Computed values

hydroxylated monoclinic HfO2(001) slab carrying 7.6 bridging OH groups per square nanometer, band of the O-H stretch of hydrogen-bonded OH bonded to two Hf (3 modes per cell) at the reacting site before the step O-H* + HfCl4 → O-HfCl3* + HCl, cell covering 1.1 square nanometres; r2SCAN+rVV10 (remark: such values missed their lab check in r2SCAN+rVV10); intensity-weighted harmonic frequency ΣI_iω_i/ΣI_i 3441 cm^-1; harmonic vibrational frequency upon H-to-D isotopic substitution 2505 cm^-1
a-In–Ga–Zn–O with cation ratio In:Ga:Zn = 1:3:2, O atom (neighbours Ga at 1.82 Å (which has 3 O), Ga at 1.87 Å (4 O), Zn at 1.96 Å (4 O); 2.89 Å from the defect) at an O vacancy (charge +1; the missing O was bonded to 3 Ga; nearest metals Ga at 1.7 Å, Ga at 1.9 Å, Ga at 2.2 Å, Ga at 3.4 Å and Ga at 3.5 Å); r2SCAN (remark: not checked against measurements; a learned potential made the glass; this form is never the stable one in HSE06); A_iso(¹⁷O) -35.2 MHz; ¹⁷O HFC tensor principal value of least magnitude -23.0 MHz; intermediate-magnitude principal value of the ¹⁷O hyperfine tensor -23.4 MHz; principal value of A(¹⁷O) with the largest magnitude -59.2 MHz
germanium-doped wurtzite ZnO (4.17% of the cation sites) with 4.17% compensating cation vacancies, unstressed, disorder represented by a single Zn44Ge2O48 quasirandom cell; r2SCAN (remark: not checked against measurements); low-frequency dielectric constant for E ⊥ c, clamped cell 8.93; ε_zz (static, z ∥ c) at constant strain 10.44
elemental silicon, V_{Si}-C_{Si}, ground-state configuration in each charge state; HSE06; relaxation volume at charge -1, Fermi level at the top of the valence band -32.6 Å3; relaxation volume for q = -1, E_F at the CBM -29.8 Å3; lower bound over defect orientations of the formation energy change per unit tensile biaxial strain in the (001) plane, charge -1, Fermi level at VBM 199 meV/%; maximum dE_f/dε over defect orientations for biaxial tensile strain in the (001) plane, q = -1, E_F at the VBM 354 meV/%; strain derivative of the defect formation energy for uniaxial stress along [110] (tensile strain positive), charge state -1, E_F at the VBM, minimum over defect orientations 24 meV/%; formation energy change per unit tensile strain under [110] uniaxial stress, highest value over orientations, q = -1, E_F at the valence band maximum 307 meV/%
a-In–Ga–Zn–O with cation ratio In:Ga:Zn = 10:1:1, O atom (bonded to 4 In; 3.00 Å from the defect) at an O vacancy holding one H (charge +1; as H on metal; the missing O was bonded to 3 In; nearest metals In at 1.9 Å, In at 2.2 Å, In at 2.8 Å, In at 3.3 Å and In at 3.6 Å); r2SCAN (remark: such values missed their lab check; a learned potential made the glass); ¹⁷O NMR quadrupolar coupling parameter C_Q 1.93 MHz; asymmetry parameter η of the electric field gradient tensor 0.78
Si–N scission of a water-solvated silicon nitride cluster (Si(NH2)2(OH)-N(SiH3)2) by HF in combination with the H3O⁺ cation, extra explicit H2O: 3, etchant: 1 mol/L, preassociated, mechanism: associative; B3LYP-D4/C-PCM (remark: this method missed its lab check; probably overstates the barrier, as another protonated group would leave first; ωB97M-V's Si-N barriers are far below those from measured etch rates); Gibbs free energy increase at 25 °C between the two points that define the ωB97M-V barrier 42.9 kJ mol⁻¹
F at the coincidence interface of Ru(0001) with Ti-terminated TiN(111), most stable site, one solute atom per 1.01 nm², matched at 16:13 surface cells, rotated by 13.9°, TiN strained by 0.3% and 0.3%; r2SCAN (remark: an idealized interface, with no sites tried inside the TiN); smallest F-Ti spacing around the F solute 2.02 angstrom; smallest F-Ru spacing around the F solute 2.40 angstrom; smallest F-N spacing around the F solute 2.54 angstrom; Bader charge of the F solute -0.81 e; Voronoi volume of the F solute 10.4 Å3
gaseous GeF4(NHMe2), name: (dimethylamine)tetrafluorogermanium; ωB97M-V//ωB97X-D3(BJ) (remark: not checked against measurements); vertical ionisation energy (VIE) 11.88 eV; first adiabatic ionization energy (cation fragmented but still loosely held together) 8.92 eV; adiabatic electron affinity for forming the anion as weakly bound fragments 0.86 eV; vertical detachment energy of the anion (weakly bound fragments) 4.06 eV
H interstitial in amorphous In-Ga-O (In:Ga = 1:2), mean over 3 sites in a 2 In + 1 Ga environment; HSE06 (remark: a learned potential made the glass; probably too shallow; leaves out levels buried in the valence band); occupied Kohn–Sham level of H with respect to the conduction-band bottom at charge -1 -2.50 eV
D022 Al3Hf, Al3Ti-type structure; r2SCAN (remark: not checked against measurements); a-axis ρ₀λ figure of merit in the constant-mean-free-path approximation 14.8 ×10⁻¹⁶ Ω m²; ρλ along the c axis at constant λ 16.0 ×10⁻¹⁶ Ω m²; (ρ₀λ)_avg, average over transport directions, constant mean free path 15.2 ×10⁻¹⁶ Ω m²
Cl in place of one Al atom in the top plane of the Al-terminated γ-TiAl(110) surface, indices of the four-atom cell, Cl relaxes off the site; rev-vdW-DF2 (remark: this method missed its lab check on pure metals); formation energy of substitutional Cl on the Al site relative to HCl(g) − 1/2 H2(g) and Al(s) -0.47 eV; segregation energy E_seg with respect to the same type of site at a depth of 5.5 Å (negative if this site is favoured) -2.65 eV
bare Mo(110), reaction C2H5S* + H2 → C2H6S + H* at a full inhibitor layer of diethyl sulfide (bound by Et2S → C2H5S* + C2H5*; 2.6 per nm²), 1.54 nm² cell, gas at 10 Pa; transition-state theory on r2SCAN+rVV10 (remark: this method missed its lab check on layers' densities and losses; the reference surface relaxed to a lower form); k_B T² d ln k_des/dT for the gaseous product at 250 °C 1.52 eV; log₁₀ of the Arrhenius prefactor for desorption of the gaseous reaction product, in s⁻¹, at 250 °C 18.0; decadic logarithm of the rate constant for release of the gaseous product from the surface in s⁻¹ at 250 °C 3.4
amorphous Ga2O3 (a-Ga2O3), O atom (bonded to 3 Ga at 1.91 to 2.04 Å), pristine structure from quench run 4; r2SCAN (remark: such values missed their lab check; a learned potential made the glass); ¹⁷O NMR quadrupolar coupling parameter C_Q 4.39 MHz; asymmetry parameter η of the electric field gradient tensor 0.41
short-circuited TiN(111)/Pca2_1-Hf0.5Zr0.5O2(001)/TiN(111) heterostructure with each electrode terminated by its Ti plane, 8 cation planes thick, ordered alloy, rock-salt TiN strained to fit the film, abrupt single-domain model, polarization counted from cubic fluorite, with Ti in place of all the outermost cations at its top interface; PBEsol on r2SCAN+rVV10 geometries (remark: not checked against measurements); excess energy of the P↑ state over the P↓ state -0.24 J/m2
C49 zirconium disilicide; LAK (remark: not checked against measurements); G/A (ballistic) across (111) 0.340 ×10¹⁵ S/m²; orientation-averaged ballistic conductance per unit area 0.309 ×10¹⁵ S/m²
gas-phase dissociative ionization e⁻ + SiMe2(CF3) → SiMe2 + CF3⁺ + 2 e⁻; r2SCAN-D4//ωB97X-D3(BJ) (remark: not checked against measurements); thermochemical threshold at 0 K 11.93 eV